Si, F interstitial neighboring an Au substitutional, charge +1, spin 1/2, about Cs symmetry, nucleus: Au with 6 Si at 2.44 to 2.91 Å and 1 F at 2.57 Å, part of the defect, 2.46 Å from the atom with the most spin / PBEsol on HSE06 geometries / Voronoi spin population of the atom: 0.099 electrons